First-principles data

gaseous Zr(OMe)4(PH3)⁺, doublet, in loosely held pieces, cation of: tetramethoxo(phosphine)zirconium | ωB97X-D3(BJ) | Hirshfeld charge on the Zr atom: 0.93 e | Hirshfeld spin population on the Zr atom: 0.00